First-principles data

At the r2SCAN on HSE06 geometries level, As on C's site next to interstitial C in C (Fd-3m) (charge 0, spin 1/2, about Cs symmetry, nucleus: C with 3 C at 1.33 to 1.45 Å and 1 As at 2.01 Å, part of the defect, 1.33 Å from the atom with the most spin) (remark: its atoms moved far from the named sites; in a test radical the isotropic part was over 25% off the all-electron value) shows an isotropic ¹³C hyperfine coupling a of -25.2 MHz and an axial ¹³C hyperfine coupling b (A∥ = a + 2b) of -1.99 MHz.